[optB88-vdW] WMo6 (space group #139), (001)-oriented surface, slab thickness = 11.0 Å: density of states within about 0.2 eV of the Fermi level = 0.923 states/eV per atom
[r2SCAN] CaY2Te3 (space group #71): density of states within about 0.2 eV of the Fermi level = 0.446 states/eV per atom
[r2SCAN+rVV10] Ni2HfGe2 (space group #129), (100)-oriented surface, slab thickness = 7.5 Å: density of states within about 0.2 eV of the Fermi level = 0.577 states/eV per atom
[r2SCAN] HfPt8 (space group #139): density of states within about 0.2 eV of the Fermi level = 0.878 states/eV per atom
[LDA] Ti3PN (space group Cmcm): density of states within about 0.2 eV of the Fermi level = 0.449 states/eV per atom
[PBEsol] BaGdO2 (space group #166), (11-20)-oriented surface, slab thickness = 5.3 Å: density of states within about 0.2 eV of the Fermi level = 0.594 states/eV per atom, spin polarisation near the Fermi level = -18.73 %, largest spin moment on one atom = 6.851 μB
[HSEsol] La5Ag3 (space group #123), (110)-oriented surface, slab thickness = 8.0 Å: density of states within about 0.2 eV of the Fermi level = 0.764 states/eV per atom
[HSE06] Ta3In (space group #123), (110)-oriented surface, slab thickness = 9.6 Å: density of states within about 0.2 eV of the Fermi level = 0.557 states/eV per atom
[r2SCAN+rVV10] NbPd (space group #123): density of states within about 0.2 eV of the Fermi level = 0.797 states/eV per atom, mean Fermi velocity = 5.158 10⁵ m/s
[HSE06] HfTaC2 (space group #129), (100)-oriented surface, slab thickness = 4.8 Å: density of states within about 0.2 eV of the Fermi level = 0.237 states/eV per atom
[r2SCAN] Pt3Si (space group Pnma), (001) surface, 13.8 Å film: density of states within about 0.2 eV of the Fermi level = 0.416 states/eV per atom
[SOGGA] Ti3Fe4Ga (space group P4/mmm), (110) surface, 6.2 Å film (remark: doubtful): density of states within about 0.2 eV of the Fermi level = 1.066 states/eV per atom, spin polarisation near the Fermi level = -59.03 %, largest spin moment on one atom = 1.520 μB
[HSEsol] Hf4NbN4 (space group #87), (001)-oriented surface, slab thickness = 6.8 Å: density of states within about 0.2 eV of the Fermi level = 0.365 states/eV per atom
[r2SCAN+SOC] Ti3Rh2Pt2 (space group #12), (001)-oriented surface, slab thickness = 18.8 Å: density of states within about 0.2 eV of the Fermi level = 0.707 states/eV per atom
[HSE06] IrPt, (001) surface slab, thickness ≈ 8 Å, Co substituted for the outermost Ir: density of states within about 0.2 eV of the Fermi level = 0.487 states/eV per atom, spin polarisation near the Fermi level = -5.87 %, largest spin moment on one atom = 2.621 μB
[PBEsol] TaCo2Ni, (100) surface slab, thickness ≈ 9 Å, Ir substituted for the outermost Co: density of states within about 0.2 eV of the Fermi level = 0.978 states/eV per atom, spin polarisation near the Fermi level = -27.00 %, largest spin moment on one atom = 0.875 μB